Computed values

formula	space group	functional	result
C$_{8}$H$_{14}$N$_{4}$O$_{4}$	P-1	r2SCAN+rVV10	per-atom electron population of the occupied N(2p) states 3.7; band center ε_2p − E$_{VBM}$ of occupied N states -5.70 eV
Ca2Al3Ge	R-3m	r²SCAN	per-atom electron population of the occupied Al(3p) states 2.5; barycentre of the filled part of the Al 3p band referenced to the Fermi energy -3.16 eV; per-atom electron population of the occupied Ge(4s) states 1.5; barycentre of the filled part of the Ge 4s band referenced to the Fermi energy -8.33 eV; per-atom electron population of the occupied Ge(4p) states 3.4; barycentre of the filled part of the Ge 4p band referenced to the Fermi energy -2.89 eV